DFT results

gas-phase reaction Ti(NMe2)3(OMe) → Ti(NMe2)2(OMe) + NMe2; a collision-limit estimate on r2SCAN-D4//PBE0-D3(BJ) (remark: not checked against measurements); maximum possible log10 k∞ at 200 °C, k∞ in s⁻¹: -14.9; maximum possible log10 k∞ at 300 °C, k∞ in s⁻¹: -8.8; maximum possible log10 k∞ at 400 °C, k∞ in s⁻¹: -4.6
beta-Ga2O3 in C2/m, Te on O's site, on the O site with 3 Ga neighbours at a mean 1.91 Å, net spin 0 μB at charge +4 and 1 μB at charge +3; HISS (remark: the same atoms are lower as another defect; a lower electronic state was found; one charge is never the lowest (negative U); one vibration describes it poorly; an unsure charge correction; such values missed their lab check); Huang–Rhys factor S for relaxation in charge state +4 from the geometry of charge state +3: 43; 1D effective phonon energy ħΩ, charge +4, +4/+3 CCD: 48 meV; 1D effective phonon energy ħΩ, charge +3, +4/+3 CCD: 33 meV